r2SCAN run on perovskite calcium metastannate(010) finished: γ_surf = 1.4 J m⁻²
HSE06 run on hexagonal calcium hydroxybromide [P63mc, no. 186] finished: computed electronic band gap = 5.9 eV